Computed values

[r²SCAN] Lu2MgNi9(11-23) surface in R3m: surface energy σ = 2.13 J/m2
[r²SCAN] SrCaAl4(100) surface in F-43m: surface energy σ = 0.93 J/m2
[r²SCAN] ThCo2Ni3(130) surface in Cmmm: surface energy σ = 2.10 J/m2
[r²SCAN] Hf2Mn3Ge(10-10) surface in P6_3/mmc: surface energy σ = 1.89 J/m2
[r²SCAN] LiTi2Ir3(10-11) surface in P-3m1: surface energy σ = 2.82 J/m2
[r²SCAN] Hg3BeTe4(331) surface in P-43m: surface energy σ = 0.26 J/m2
[r²SCAN] Hf5CoSb2(100) surface in I4/mcm: surface energy σ = 1.26 J/m2
[r²SCAN] Pt3B(0001) surface in P6/mmm (remark: perhaps lowered by a distortion): surface energy σ = 1.36 J/m2